Simulation summary

| Formula | Space group | Case | Theory | Remark | Total net spin on potassium atoms [electrons] | Total net spin on magnesium atoms [electrons] | Total net spin on oxygen atoms [electrons] | Total net spin on silicon atoms [electrons] |
|---|---|---|---|---|---|---|---|---|
| α-quartz silica | P3_221, #154 | Mg_Si-K_i, q = 0, S = 1/2, approximately C1 symmetry | PBEsol on HSE06 geometries | HSE06, which gave the structure, may spread the hole too far | 0.01 | -0.01 | 0.99 | 0.01 |